Simulation summary

Compound & Symmetry & Case & Method & Remark & Surface energy [J/m²] \\
\hline
MgCoGe & P4/nmm & (100)-oriented surface, 5.8 Å thick film & PBEsol & - & 1.5 \\
Heusler MgNi2In & - & (110)-oriented surface, 8.6 Å thick film & r2SCAN & - & 1.2 \\
Rb2CuTaS4 & Fddd & (100) surface, 6.9 Å film & MACE-MPA-0 (machine-learned potential) & - & 0.8 \\
pyrite-type rhodium dioxide & - & (110)-oriented surface, 10.2 Å thick film & r2SCAN & - & 2.0 \\
NbNi3 & P63/mmc & (10-10)-oriented surface, 8.8 Å thick film & r2SCAN & - & 2.4 \\
Pd8SbP2 & C2/m & (100)-oriented surface, 3.5 Å thick film & r2SCAN & - & 1.4 \\
K3Cl2I & P-3m1 & (11-20)-oriented surface, 6.9 Å thick film & HSE06 & - & 0.2 \\
LaPtGe2 & Cmcm & (001) surface, 11.0 Å film & SG4 & doubtful: it includes the strain energy of another functional's geometry & 1.2 \\
BeGeN2 & Pna21 & (010)-oriented surface, 14.8 Å thick film & PBEsol & - & 2.1 \\
Pt2Ga2Al & P-3m1 & (10-10)-oriented surface, 11.0 Å thick film & r2SCAN & - & 1.6 \\
Sc6Rh5Ge & Immm & (001)-oriented surface, 13.7 Å thick film & LDA & doubtful: it includes the strain energy of another functional's geometry & 1.9 \\
SrIr2Ge2 & I4/mmm & (100)-oriented surface, 8.4 Å thick film & HSE06 & doubtful: it includes the strain energy of another functional's geometry & 1.4 \\
CrAsTe & Pca21 & (100)-oriented surface, 12.6 Å thick film & PBEsol & - & 0.8 \\
Ti5Mn4Cu & P4/mmm & (101)-oriented surface, 11.6 Å thick film & PET-OMat-S (machine-learned potential) & - & 2.2 \\
Ag3Te2 & P-421m & (001)-oriented surface, 20.5 Å thick film & PET-OMAD-S (machine-learned potential) & - & 0.3 \\
IrPt4Pd3 & I4/mmm & (100)-oriented surface, 5.8 Å thick film & PBEsol & - & 2.3 \\